otherwise H-passivated Si(001)-2×1 surface, reaction GeH3CH3(g) → GeH2CH3* + H* (dissociative adsorption) at the two atoms of one dimer (bare Si and bare Si), 2.36 nm² cell by HSE06-D3(BJ)//r2SCAN+rVV10 (remark: not checked against measurements) → pre-reaction adsorption energy, negative when bound -0.63 eV, product energy referenced to the separated reactants -2.67 eV
α-cristobalite SiO2(101) terminated by 4.9 non-geminal single silanol groups per nm², reaction O-Si(nPr)(OMe)2* + H2O → O-Si(nPr)(OH)(OMe)* + MeOH (co-reactant's ligand exchange; following O-H* + Si(nPr)(OMe)3 → O-Si(nPr)(OMe)2* + MeOH; the grafted Si is bonded to one O of the surface), 1.63 nm² cell by r2SCAN+rVV10 (remark: not checked against measurements) → pre-reaction adsorption energy, negative when bound -0.75 eV, energy of the separated products relative to the separated reactants 0.13 eV, E(separated products, best site found) − E(separated reactants) -0.04 eV, energy of reaction from isolated reactants to adsorbed products, before any product desorbs -0.50 eV, product desorption energy 0.63 eV